1. MoGeSi (Cmcm), W substituting for Mo, 25% W: optB88-vdW density of states within about 0.4 eV of the Fermi energy 0.194 states/eV per atom
2. hexagonal C2WZr (P-6m2), hafnium replacing zirconium, with 25% hafnium: revPBE density of states within about 0.4 eV of the Fermi energy 0.569 states/eV per atom
3. cubic TaW (Pm-3m): rev-vdW-DF2 density of states within about 0.4 eV of the Fermi energy 0.687 states/eV per atom, unscreened plasma energy averaged over polarisation directions 8.133 eV, mean ρ0 × λ over crystal directions 6.217 10⁻¹⁶ Ω m², ΔH_mix from the Im-3m end members W and Ta -100.1 meV/atom
4. CInNb2 MAX phase, tungsten replacing niobium, 1 of 16 replaced: AM05 density of states within about 0.4 eV of the Fermi energy 0.453 states/eV per atom
5. orthorhombic C5Hf4W (Immm): RPBE density of states within about 0.4 eV of the Fermi energy 0.254 states/eV per atom
6. orthorhombic Ag3Cu3Sn2 (Pmm2), indium replacing tin (site 2 of 2), with 25% indium: rev-vdW-DF2 (remark: doubtful) density of states within about 0.4 eV of the Fermi energy 0.246 states/eV per atom
7. W3Ge2Si4 (I4/mmm), neutral Si vacancy (next to 4 Ge, 1 Si and 5 W), 36-atom cell: GGA-PBE density of states within about 0.4 eV of the Fermi energy 0.293 states/eV per atom
8. orthorhombic NbSi4Ti (F222), zirconium replacing titanium, with 16.7% zirconium: DFT-LDA density of states within about 0.4 eV of the Fermi energy 0.264 states/eV per atom
9. monoclinic S2SeTi3 (Cm): GGA-PBEsol density of states within about 0.4 eV of the Fermi energy 0.327 states/eV per atom
10. cubic Ta (Im-3m): GGA-PBEsol density of states within about 0.4 eV of the Fermi energy 1.271 states/eV per atom, shear modulus (VRH average) 68.42 GPa, VRH-averaged elastic modulus E 185.0 GPa, elastic tensor component C11 285.5 GPa, elastic tensor component C12 169.4 GPa, elastic tensor component C44 76.36 GPa [experiment: shear modulus = 68.9 GPa, Young's modulus = 188 GPa (polycrystal, powder metallurgy, read from smoothed curve), C11 = 267 GPa (bcc), C12 = 160.98 GPa (bcc, single crystal, 298 K, adiabatic), C44 = 82.6 GPa (single crystal)]
11. trigonal Al4CuNi (P3m1), silicon replacing aluminum (next to 3 Ni), 1 of 16 replaced: DFT-LDA density of states within about 0.4 eV of the Fermi energy 0.373 states/eV per atom
12. rhombohedral HfN5Zr4 (R-3m), tin replacing zirconium (site 1 of 2), with 8.33% tin: DFT-LDA density of states within about 0.4 eV of the Fermi energy 0.301 states/eV per atom